Crystal, System, Theory, Remark, Result
Rh(111) (clean), "band of the Mo-F stretch of F bonded to Mo (one mode per cell) at the reacting site after the step MoF6 → MoF5* + F*, 1.0 nm² cell", r²SCAN+rVV10, not checked against measurements; the product may have lower forms, I_IR per cell (E ⊥ surface) 66 km/mol
otherwise hydrogen-covered silicon (110) face, "band of the bend of SiH bonded to Ge and two Si (2 modes per cell) at the reacting site after the step SiH3CH3(g) → SiH2CH3* + H* (at two bonded surface atoms (bare Ge and bare Ge)), 1.3 nm² cell", r²SCAN+rVV10, not checked against measurements; the product may have lower forms, I_IR per cell (E ⊥ surface) 1.6 km/mol
α-cristobalite SiO2(101) with 4.9 single silanols per nm², "band of the O-H stretch of hydrogen-bonded OH bonded to Si (one mode per cell) at the reacting site after the step O-HfI3* + NH3 → O-HfI2(NH2)* + HI (earlier: HfI4 binds at O-H and loses I as HI), 1.6 nm² cell", DFT (PBEsol), "not checked against measurements; another conformer than in r2SCAN+rVV10; the product may have lower forms; rough, from few k-points", IR intensity per cell summed over both in-plane directions 2400 km/mol
otherwise H-terminated 3C-SiC(001)-(2×1), "band of the Si-H stretch of SiH bonded to two C and Si (one mode per cell) beside the reacting site before the step C2H2(g) → C2H2* (at the two atoms of one dimer (bare Si and bare Si)), 1.5 nm² cell", DFT (PBEsol), not checked against measurements, I_IR per cell (E ⊥ surface) 5.4 km/mol
uncovered hexagonal La2O3(0001), "band of the symmetric N-C stretch of CH3 bonded to N (one mode per cell) at the reacting site after the step SiMe3(NMe2) → SiMe3* + NMe2*, 1.2 nm² cell", r²SCAN+rVV10, not checked against measurements; the product may have lower forms, I_IR per cell (E ⊥ surface) 70 km/mol
clean germanium (100) surface with p(2×2) dimer buckling, "band of the C-H stretch of CH3 bonded to N (the higher in wavenumber of 2 such; 2 modes per cell) at the reacting site after the step SiMe3(NMe2) → SiMe3* + NMe2*, 1.3 nm² cell", r²SCAN+rVV10, not checked against measurements; the product may have lower forms, I_IR per cell (E ⊥ surface) 34 km/mol
β-Si3N4(0001) functionalized with NH2 at 6.0/nm² and NH at 6.0/nm², "band of the antisymmetric Si-N stretch of NH bonded to two Si (one mode per cell) at the reacting site before the step N-H* + Hf(NEtMe)4 → N-Hf(NEtMe)3* + HNEtMe, 1.5 nm² cell", DFT (PBEsol), "not checked against measurements; less sure, as it couples to atoms that were held", I_IR per cell (E ⊥ surface) 2.9 km/mol
"Si0.5Ge0.5(100) with OH bonded to each dimer's Si and H bonded to its Ge, alternating from side to side along the dimer row", "band of the Si-O stretch of OH bonded to Si (mixed with the bend of OH bonded to Si; motion of the slab's own bonds; the lower in wavenumber of 2 such; 2 modes per cell) at the reacting site before the step O-H* + Hf(NMe2)4 → O-Hf(NMe2)3* + HNMe2, 1.2 nm² cell", rev-vdW-DF2, not checked against measurements; one random arrangement of the alloy, I_IR per cell (E ⊥ surface) 140 km/mol